DFT results

With r²SCAN, we obtain for low cristobalite (silicon(IV) oxide) (remark: doubtful: it includes the strain energy of another functional's geometry) a formation enthalpy of -3.05 eV atom⁻¹. Experiment gives it a formation enthalpy of -909 kJ/mol, or -3.14 eV/atom (α-cristobalite, 298 K).

With PBE, we obtain for the (11-20) surface of BaSrHgAs2 (space group P3m1) (9.2 Å film) (remark: doubtful: it includes the strain energy of another functional's geometry) an E_surf of 0.28 J/m².

With PBEsol, we obtain for monoclinic Hg2ZnCd2MgO6 (space group Cm) a calculated energy gap of 0.00 eV.

Calculations on monoclinic B2PN (space group Cm) with MACE-MPA-0 (machine-learned potential) yield a formation enthalpy of -0.28 eV atom⁻¹.

Calculations on the (11-20) surface of hexagonal Cu2ScN2I (space group P-6m2) (film thickness 4.8 Å) with r²SCAN yield an E_vac − E_F of 4.79 eV.

With revPBE, we obtain for the (11-20) surface of CaGaGeH (space group P3m1) (8.3 Å film) a conduction band minimum below the vacuum level of 3.39 eV.

With LDA, we obtain for LaScAl2O6 (space group Imm2) (remark: doubtful: it includes the strain energy of another functional's geometry) a formation enthalpy of -3.67 eV atom⁻¹.

With PBEsol, we obtain for the (11-20) surface of hexagonal niobium molybdenum nitride (NbMoN2) (space group P-6m2) (film thickness 4.3 Å) an E_surf of 2.68 J/m².

With PBE, we obtain for the (100) surface of orthorhombic GaAl2PAs2 (space group Imm2) (film thickness 4.0 Å) a calculated lowest direct band-gap energy E_dir of 1.960 eV.

Calculations on 3C-carborundum with PET-OMat-S (machine-learned potential) yield a ΔE_mix vs. Fd-3m C and Fd-3m Si of -265.2 meV atom⁻¹.

Calculations on the (100) surface of monoclinic W3Ge2Si4 (space group C2/m) (film thickness 17.9 Å) with PBEsol yield an E_vac − E_F of 4.74 eV.

With r²SCAN, we obtain for the (110) surface of rutile (titanium(IV) oxide) (film thickness 9.7 Å) an E_surf of 0.96 J/m². When TiO2 (rutile, P42/mnm) is measured, the mean surface energy is 2.2 J/m² (calorimetry).

With PBEsol, we obtain for cubic copper silver iodide (Cu3AgI4) (space group P-43m) a calculated energy gap of 1.09 eV.

Calculations on beta-titanous chloride with PBE+D3(BJ) (remark: doubtful: the k-mesh, or the interpolation on it, may be too coarse) yield a spin polarization P close to the Fermi level of 37.87 % and a highest spin magnetic moment among all atomic sites of 0.138 Bohr magnetons.

Calculations on the (10-10) surface of wurtzite GaN (space group P63mc) (11.0 Å film) with PBE yield a calculated energy gap of 1.72 eV. Measurements on bulk GaN (hexagonal, P63mc) find a band gap of 3.5 eV (0 K).

Calculations on tetragonal lead tin selenide (PbSn4Se5) (space group I4/mmm) with PBEsol yield a Hill-averaged shear modulus G_H of 30.98 GPa, an E_Hill of 78.45 GPa, a single-crystal elastic constant C11 of 96.40 GPa, a single-crystal elastic constant C12 of 60.21 GPa, a single-crystal elastic constant C13 of 11.46 GPa and a single-crystal elastic constant C33 of 144.5 GPa.

Calculations on monoclinic AlAuC2N4 (space group C2/m) with PET-OMat-S (machine-learned potential) yield a Hill-averaged shear modulus G_H of 46.07 GPa, an E_Hill of 117.6 GPa, a Poisson's ratio (Voigt–Reuss–Hill average) of 0.277, a polycrystalline longitudinal sound velocity of 5.385 km s⁻¹, a transverse acoustic velocity v_T in polycrystalline form of 2.992 km s⁻¹ and a θ_D from the mean sound velocity of 430.2 K.

With LDA, we obtain for the (100) surface of tetragonal barium silver nickel phosphide (BaAgNiP2) (space group I-4m2) (film thickness 6.2 Å) a density of states N(E) averaged over approximately E_F ± 0.2 eV of 0.597 states/eV per atom.

With HSE06@PBE, we obtain for the (11-20) surface of rhombohedral strontium tin selenide (SrSnSe2) (space group R-3m) (film thickness 8.8 Å) a calculated lowest direct band-gap energy E_dir of 2.118 eV.

With r²SCAN, we obtain for the (110) surface of FeCoNi2 (space group Pmmm) (8.0 Å film) an E_vac − E_F of 5.03 eV.

With r²SCAN, we obtain for the (010) surface of Ga3AlPAs3 (space group Cm) (6.0 Å film) an ionization energy of 5.45 eV.

With PBE+D3(BJ), we obtain for a 2D sheet of rhombohedral dibismuth tritelluride (space group R-3m) (N = 3 layers) an energy of cleavage of 0.46 J/m².

Calculations on trigonal ScGe2SbSe5 (space group P3m1) with LDA yield a calculated energy gap of 0.59 eV.

With r2SCAN+D4, we obtain for Se substituting for Cl in SiPCl (space group P1) (1 in 10) a calculated maximum gap around the Fermi energy of 0.544 eV and a calculated E_gap (HOMO-LUMO) of 0.000 eV.